Computed values

According to hybrid DFT (HSE06), RhPdNi2Ge2 (space group P4mm, no. 99) has a density of states within about 0.4 eV of the Fermi energy of 0.287 states/eV per atom.
At the DFT (r2SCAN) level, neutral antisite manganese on the nickel sublattice (MnNi) in Na2MnNiO4 (space group P2/m, no. 10) (simulation box of 32 atoms) shows a total magnetic moment per cell of 23 μ_B and a maximum atom-resolved spin moment of 3.304 μ_B.
According to SCAN+rVV10, Nb2Pt2Ag3Pd5 (space group Cm, no. 8) (remark: doubtful: it includes the strain energy of another functional's geometry) has a mixing enthalpy with respect to Cmmm NbPtPd4 and Cmmm NbPtAg4 of -42.21 meV atom⁻¹.
At the r²SCAN+SOC level, the (0 0 1) face of RuGeSi (space group P4/nmm, no. 129) (16.1 Å thick film) shows a surface energy γ of 1.15 J m-2.
At the DFT (r2SCAN) level, the (0 0 1) face of YRe4Si2 (space group P42/mnm, no. 136) (4.1 Å thick film) shows a density of states within about 0.2 eV of the Fermi energy of 0.748 states/eV per atom.
At the r²SCAN+D3(BJ) level, magnesium substituting for scandium (MgSc) in ScNb2Al (space group P4/mmm, no. 123) (1-in-8 replacement) shows a density of states within about 0.4 eV of the Fermi energy of 0.777 states/eV per atom.
At the DFT (r2SCAN) level, the (1 0 1) face of RhPt (space group P4/nmm, no. 129) (10.2 Å thick film) shows a work function φ of 5.17 eV.
At the WC level, niobium substituting for tantalum (NbTa) in CuTa2O6 (space group Imm2, no. 44) (1-in-8 replacement) (remark: doubtful) shows a theoretical max. energy gap near EF of 1.808 eV. Experiment gives undoped CuTa2O6 (phase not stated) a band gap of 2.4 eV.